[r2SCAN ΔSCF on r2SCAN+rVV10 geometries] bare β-Ga2O3(010), surface Ga atom (bonded to 3 O, and to O of the adsorbate; 0.1 Å below the adsorbate-free surface's top heavy atom) beside the adsorbed product of the step H2O → OH* + H* (H2O dissociates at a bond to H), coverage 0.73 per nm² (remark: its lab check passed, but had no case like this; the surface is metastable, as it has a lower form; the product may have lower forms): Ga 2p3/2 binding energy shift relative to the substrate peak = 0.76 eV, initial-state term of ΔEB(Ga 2p3/2) relative to the substrate line = 0.56 eV, Ga 2p3/2 core-level shift from the substrate line (final-state part only) = 0.20 eV